{"compound": "lithium zinc phosphide (LiZnP)", "space_group": "P-4m2, #115", "method": "DFT-r2SCAN", "formation energy [eV atom⁻¹]": -0.56}
{"compound": "intermetallic ScSn5", "space_group": "Cmcm, #63", "method": "DFT-PBEsol", "formation energy [eV atom⁻¹]": -0.25}